{"compound": "tetragonal MnO2(110) on a cubic AlAs(110) substrate", "method": "r2SCAN+rVV10 with HSE06 band edges", "valence offset (film less substrate) [eV]": -0.644, "conduction offset (film less substrate) [eV]": -0.849}
{"compound": "tetragonal KN3(101) with a monoclinic GdTaO4(010) overlayer", "method": "r2SCAN+rVV10", "work of separation [J/m²]": 0.641, "shortest distance across [Å]": 2.48, "interface dipole [eV]": 1.01}
{"compound": "cubic AlAs(110) with a cubic YZn(110) overlayer", "method": "r2SCAN+rVV10", "remark": "this method failed a lab check: work of separation", "work of separation [J/m²]": 1.81}
{"compound": "interface between Cd(0001) and SnO2(110)", "method": "r2SCAN+rVV10", "spacing [Å]": 2.30}
{"compound": "orthorhombic Ag2BaSnS4(001) on a cubic C(100) substrate", "method": "r2SCAN+rVV10 with HSE06 band edges", "valence offset (film less substrate) [eV]": 1.02, "conduction offset (film less substrate) [eV]": -2.96}
{"compound": "I41/amd TaBO4(110) on R-3c Al2O3(01-12)", "method": "r2SCAN+rVV10 with HSE06 band edges", "valence offset (film less substrate) [eV]": 0.246, "conduction offset (film less substrate) [eV]": -2.66}
{"compound": "cubic VTc(110)/orthorhombic BiGaO3(001)", "method": "r2SCAN+rVV10 with HSE06 band edges", "remark": "this method failed a lab check: a barrier's change between two metals on one substrate", "electron barrier [eV]": 0.772, "hole barrier [eV]": 2.17}
{"compound": "cubic Na2Te(111) with a monoclinic Pt5Se4(001) overlayer", "method": "r2SCAN+rVV10", "shortest distance across [Å]": 2.76, "interface dipole [eV]": 1.75}